First-principles data

loss of OH from InCl(OH) to give InCl in the gas phase by r2SCAN-D4//ωB97X-D3(BJ) (remark: not checked against measurements) => BDE(0 K) 1.74 eV
amorphous phase of In-Ga-Zn-O with 2:1:1 cation stoichiometry, O atom (bonded to 2 In, 1 Ga and 1 Zn at 1.88 to 2.29 Å), defect-free, quenched sample 2 by HSE06 on r2SCAN geometries (remark: such values missed their lab check; a learned potential made the glass) => electric quadrupole coupling constant C_Q of the O-17 nucleus 3.00 MHz
methylated amorphous SiO2 as a model for SiOCH, with 2.8 Si–CH3 nm⁻² and 1.4 OH nm⁻², reaction O-[C6H15Si]* + Ru(EtCp)2 → O-Ru(EtCp)* + [C6H15Si]EtCp (Ru(EtCp)2 = bis(ethylcyclopentadienyl)ruthenium) at a full inhibitor layer of (tert-butyl)(dimethylamino)dimethylsilane (bound by SiMe2(tBu)(NMe2) + H* → SiC6H15* + C2H7N; 0.7 per nm²), 1.45 nm² cell, gas at 10 Pa by transition-state theory on rev-vdW-DF2//r2SCAN+rVV10 (remark: not checked against measurements; a structure isn't fully relaxed; from a constrained structure, not a true saddle; one patch of a glass that a learned potential made; the final products' energy is unknown; the slab may have a lower form; with estimated vibrations) => log10 of the net rate per site in s⁻¹ at 150 °C, ignoring competing reactions -34.0, log10 of the net rate per site in s⁻¹ at 250 °C, ignoring competing reactions -27.7, log10 of the net rate per site in s⁻¹ at 350 °C, ignoring competing reactions -23.5
Si(110) with one H on each top Si atom, etch step (*Si)(*SiH)2SiCl + Cl(g) → (*SiH)2SiCl2 + *Si• (Cl• breaking the Si-Si back bond), 1.25 nm² cell by r2SCAN+rVV10 (remark: this method missed its lab check on barriers; no saddle was found; semilocal DFT tends to lower or remove radicals' barriers) => activation energy from the initial state 0.00 eV
4H-silicon carbide, point defect Zr(Si), in its lowest form at each charge by DFT (r2SCAN) (remark: not checked against measurements) => V_rel (q = 0) 10.8 Å3, rate of change of formation energy with (001) in-plane biaxial tensile strain at charge 0 -324 meV/%, strain coefficient of the formation energy for uniaxial stress along [100], tension positive, charge state q = 0 -130 meV/%
cleavage of one H atom from adsorbed SiH3CH3 to form SiH2CH3* and H* on the Sc/Si termination of ScSi(010) (axes chosen so that c < a < b) by harmonic transition-state theory on optB88-vdW//rev-vdW-DF2 (remark: the same calculation in rev-vdW-DF2 missed its lab check on barriers; the program warned about an electronic state) => lg(k_rev/s⁻¹) at 300 °C, site-normalised, unit coverages 9.3
near-interface N vacancy in Si3N4/Si(001), 3.2 Å into the amorphous Si3N4 from interface 1, at a site bonded to 3 Si, Fermi level at the VBM of Si, against N2 molecules by hybrid DFT (HSE06) (remark: one site in one model; not checked against measurements) => defect formation energy in charge state +1 2.49 eV, defect formation energy in charge state 0 3.17 eV
bare Al(111), C atom (bonded to 2 C and O, and to Al of the surface) of intact adsorbed acetylacetone (enol), coverage 0.91 per nm² by r2SCAN+rVV10 => minimum C–C bond length 1.48 angstrom, max. C-C bond distance 1.51 angstrom, bond distance R(C–O) 1.54 angstrom, length of the C-Al bond to the substrate 2.11 angstrom, height above the topmost non-hydrogen atom of the adsorbate-free surface 2.3 angstrom
gas-phase dissociative electron attachment e⁻ + RuCp(CO) → Ru(CO) + Cp⁻ by PBE0-D3(BJ)//ωB97X-D3(BJ) (remark: not checked against measurements) => thermochemical threshold at 0 K 1.74 eV
the gas-phase ion-pair formation e⁻ + CF3CF=CHF → CHFCFCF2⁺ + F⁻ + e⁻, parent molecule: (Z)-1,2,3,3,3-pentafluoropropene by PBE0-D3(BJ)//ωB97X-D3(BJ) (remark: not checked against measurements) => thermochemical threshold at 0 K 9.55 eV
gas-phase reaction SiCl(CH3)3 → SiCl(CH3)2 + CH3 by ωB97M(2)//PBE0-D3(BJ) (remark: not checked against measurements) => heat of reaction, ΔH, at 298 K 396.3 kJ/mol
cubic diamond (carbon), point defect Be(C), charge -2, no free-carrier scattering, 1e20 defects/cm³ by PBEsol (partly with r2SCAN force constants) + T-matrix and Boltzmann transport (remark: the same calculation in r2SCAN missed its lab check on dopants that give free carriers; from a small supercell, whose images affect the defect strongly) => lattice thermal conductivity (LTC) at T = 200 K 2830 W/(m·K), lattice thermal conductivity (LTC) at T = 400 K 950 W/(m·K), lattice thermal conductivity (LTC) at T = 600 K 666 W/(m·K)
sinoite (disilicon dinitride oxide), V(O)-V(O) associate, charge +2, atom: N with 3 Si at 1.65 to 1.77 Å, 2.7 Å from the defect by DFT (r2SCAN) (remark: the vacancy's electrons may be shared out unevenly) => ground-state Bader charge of N -2.28 e, Bader charge difference Δq of N (defective minus pristine crystal) 0.03 e
bare RuAl(110), surface Ru atom (bonded to H, 6 Al and 4 Ru, and to C of the adsorbate; level with the adsorbate-free surface's top heavy atom) beside reacted SiMe3(NHSiMe3) (split into C5H16NSi2 (on Ru) and CH3 (on Ru)), coverage 1.00 per nm² by r2SCAN+rVV10 (remark: other products may be lower) => bond distance R(Ru–H) 1.80 angstrom, shortest Ru-Al bond distance 2.55 angstrom, maximum Ru–Al bond length 2.64 angstrom, minimum Ru–Ru bond length 2.84 angstrom, max. Ru-Ru bond distance 3.04 angstrom, distance from surface Ru to the bonded C atom of the adsorbate 2.28 angstrom
CCHCO* dissociation into CHC* and CO* on Ni(111) by optB88-vdW//rev-vdW-DF2 (remark: not checked against measurements) => ΔrE for separately adsorbed species -0.93 eV
a C dangling bond (backed by three Si) near the interface of SiO2 on the polar faces of 4H-SiC, 0.8 Å into the 4H-SiC from interface 2, the C face, (000-1), of 4H-SiC against SiO2, total charge +1, reaction: among the atoms of C-H + H on an anion, a step that breaks C-H and C-H and forms H-H by HISS (remark: one path at one site in one model; a more direct path may be much lower; a higher saddle may be missing; the same calculation in HSE06 missed its lab check) => forward barrier height 3.11 eV, reverse activation energy 0.92 eV
wurtzite AlN with Mg on 12.5% of the cation sites and Sn on 12.5% of the cation sites, stress-free, one quasi-random Al36Mg6Sn6N48 cell, single domain by DFT-LDA (remark: not checked against measurements) => piezoelectric coefficient e33 1.74 C/m2, piezoelectric coefficient e31 -0.70 C/m2, piezoelectric coefficient e15 -0.40 C/m2, e31,f -1.31 C/m2
amorphous In-Ga-Zn oxide (In:Ga:Zn = 1:4:1), Ga atom (bonded to 5 O; 3.36 Å from the defect) at an O vacancy holding one H (charge +1; as H on metal; the missing O was bonded to 1 In and 2 Ga; nearest metals Ga at 1.7 Å, Ga at 1.9 Å, In at 2.2 Å, Ga at 3.4 Å and In at 3.4 Å) by DFT (r2SCAN) (remark: not checked against measurements; a learned potential made the glass; without the cell's charged background, about 0.2 eV higher per unit of positive charge; with the core hole its sign may differ) => initial-state Ga 1s core-level shift (CLS) from the mean Ga binding energy in the defect-free film 0.21 eV, ΔEB(Ga 1s, initial state) with respect to the same site in the defect-free cell 0.02 eV
hydroxyl-terminated monoclinic-phase HfO2(001) carrying 7.6 bridging OH groups per nm², after 7.6 OH groups per nm² were each replaced by one Cl, 1.05 nm² cell by HSE06//r2SCAN+rVV10 => highest occupied energy level in the top half of the slab with respect to vacuum -8.32 eV, lowest unoccupied state in the upper half of the slab, referenced to the vacuum level -2.98 eV
B-niobium(V) oxide (#15), point defect Si(i) by DD-RSH-CAM (remark: a lower state may be missing; a less sure level; this method missed its lab check) => transition level ε(4+/3+) measured from the VBM 3.77 eV, transition level ε(4+/3+) measured down from the CBM 1.20 eV, transition level ε(3+/2+) measured from the VBM 4.67 eV, transition level ε(3+/2+) measured down from the CBM 0.30 eV
hydroxylated (0001) surface of hexagonal La2O3 with 10.0 OH groups per nm², surface O atom (bonded to 2 La, and to Zr of the adsorbate; level with the adsorbate-free surface's top heavy atom) beside the adsorbed product of the step O-H* + ZrCp(NMe2)3 → O-Zr(C5H5)(NMe2)2* + HNMe2, coverage 0.83 per nm² by r2SCAN ΔSCF on r2SCAN+rVV10 geometries (remark: its lab check passed, but had no case like this; one of several forms of this termination; the surface is metastable, as it has a lower form; the product may have lower forms; a little less sure, as it converged slowly) => O 1s binding energy (referenced to the vacuum level of the adsorbate-free surface, calibrated to one measured line) 532.71 eV
3-atom Ti cluster on bare NiSi(010), in the setting Pnma, whose b is the shortest axis, lowest form found, including any reaction with the surface by RPBE (remark: the same calculation in r2SCAN+rVV10 missed its lab check; may include a change of the surface itself; it reacts with the surface, and a lower structure may well be missing; the thin slab distorts; the surface is metastable, as it has a lower form) => energy gain per atom on clustering of isolated adatoms (positive if clustering is favourable) 0.24 eV, formation energy per atom with respect to bulk metal -0.74 eV, Eb/n relative to isolated gas-phase atoms (positive = bound) 5.56 eV
Ir/Cl/Ir sandwich with fcc (001) leads and an Cl coverage of 6.8 atoms/nm², listed from the bottom up, close-packed rows parallel by DFT (PBEsol) (remark: the same calculation in r2SCAN missed its lab check; an idealized interface; a lower structure may exist) => separation energy per unit area at the weakest plane 2.24 J m-2
underdense amorphous InGaZnO4 of density 4.75 g/cm³, O atom (bonded to 2 In and 1 Ga; to 3 In and 1 Ga without the defect; 3.15 Å from the defect) at an O vacancy holding two H (charge 0; as two H on metals; the missing O was bonded to 2 In, 1 Ga and 1 Zn; nearest metals Zn at 2.0 Å, Ga at 2.4 Å, In at 2.5 Å, In at 2.5 Å and Ga at 3.3 Å) by DFT (r2SCAN) (remark: not checked against measurements; a learned potential made the glass; with the core hole its sign may differ) => initial-state O 1s core-level shift (CLS) from the mean O binding energy in the defect-free film -0.30 eV, ΔEB(O 1s, initial state) with respect to the same site in the defect-free cell -0.05 eV
hydroxylated WZ ZnO(10-10) (per nm²: 3.0 terminal OH, 3.0 μ-OH, 3.0 H2O), band of the antisymmetric O-H stretch of hydrogen-bonded OH2 bonded to Zn (4 modes per cell), 1.3 nm² cell by r2SCAN+rVV10 (remark: such values missed their lab check in r2SCAN+rVV10) => lowest harmonic frequency in the band 2972 1/cm, harmonic wavenumber of the highest mode in the band 2978 1/cm
CsCl-type NiAl(110) / one sheet of h-BN / CsCl-type NiAl(110) junction, listed from the bottom up, matched at 9:20:9 surface cells, strained by up to 1.6%, each crystal's close-packed rows turned from the last one's by 14° then 14°, taking the sheet's zigzag rows by r2SCAN+rVV10 (remark: an idealized interface; a lower structure may exist) => interlayer spacing (between the lower NiAl and the h-BN) 3.59 Å, shortest Al-B distance (between the lower NiAl and the h-BN) 3.56 Å, shortest Al-N distance (between the lower NiAl and the h-BN) 3.48 Å, shortest Ni-B distance (between the lower NiAl and the h-BN) 3.67 Å, shortest Ni-N distance (between the lower NiAl and the h-BN) 3.67 Å
β-Ga2O3 (C2/m) with substitutional In_Ga at a concentration of 3.2×10²¹ cm⁻³ (8.33% of Ga sites), periodic array of neutral dopants, site beside 6 O, at the undoped r2SCAN lattice, no spin-orbit coupling by DFT (r2SCAN) (remark: not checked against measurements) => scattering potential of the dopant for conduction electrons (product of cell volume and r.m.s. matrix element, wave vector change 0.87 Å⁻¹, 1.74 eV from the band edge) 17 eV Å³
free-standing 2H-WS2 monolayer with Zn at the W site by hybrid DFT (HSE06) (remark: such values missed their lab check) => transition level ε(1-/2-) measured from the VBM 2.39 eV, transition level ε(1-/2-) measured down from the CBM -0.03 eV, vacuum-aligned ε(-1/-2) -3.72 eV
w-Al0.67Sc0.33N:Ga with Ga at 8.33% of cation sites, (0001) film at -3% biaxial strain, one quasi-random Al28Sc16Ga4N48 cell, single domain by DFT-LDA (remark: not checked against measurements) => C11 328 GPa, C12 174 GPa, C13 146 GPa, C33 282 GPa, C44 73 GPa
aqueous cleavage of the Si-O bond of Si(OH)2-O in the ring Si(OH)2O(Si(OH)2O)3 (a cluster model of SiO2) by water (helped by H3PO4), 3 further explicit waters, etchant at 1 mol/L, associative path by ωB97M-V/SMD//B3LYP-D4 (remark: this method missed its lab check) => complexation free energy at 25 °C (reactant complex minus separated reactants) -14.3 kJ/mol, ΔG‡(TS1) vs. separated reactants (Si–O formation, 25 °C) 55.5 kJ/mol, G(adduct intermediate) − G(separated reactants) at 25 °C 27.9 kJ/mol, Gibbs free energy of TS2 (Si–O bond cleavage with 3 H transfers) relative to the separated reactants at 25 °C 61.2 kJ/mol, product-complex free energy at 25 °C, referenced to the free reactants 24.7 kJ/mol
a-In-Ga-O (cation ratio In:Ga = 1:2), O atom (bonded to 3 Ga; 3.99 Å from the defect) at interstitial H (charge -1; as a hydroxyl; nearest metals Ga at 2.4 Å, In at 2.5 Å, In at 2.8 Å, Ga at 2.9 Å and Ga at 3.0 Å) by LAK on r2SCAN geometries (remark: such values missed their lab check; a learned potential made the glass; it may ionize in a larger cell; metals trap two of the electrons, and in HSE06 such forms are almost never as stable as charge +1) => electric quadrupole coupling constant C_Q of the O-17 nucleus 3.66 MHz
Hf(NMe2)4 adsorbed on Ge(100)-(2×1), with one OH and one H on each dimer, and every OH on the same side of the row, coverage 0.78 per nm², reacted: HfC8H26N4O (with H2O from the surface, on Ge and O) by ωB97M-V//r2SCAN+rVV10 (remark: not checked against measurements; other products may be lower) => reactive adsorption energy from the gas (negative if exothermic) -2.95 eV